When Sn_Se in ordered Mg0.25Zn0.75Se in P-43m (ordered alloy) is calculated with DD-RSH-CAM (remark: this charge state isn't settled), the nearest-neighbour Sn–Se distance, charge state +4 is 2.67 Å, the off-centre displacement of the Sn atom at charge +4 is 1.72 Å, the nearest-neighbour Sn–Se distance, charge state +3 is 2.78 Å, the off-centre displacement of the Sn atom at charge +3 is 1.42 Å, the nearest-neighbour Sn–Zn distance, charge state +2 is 2.68 Å and the off-centre displacement of the Sn atom at charge +2 is 1.08 Å.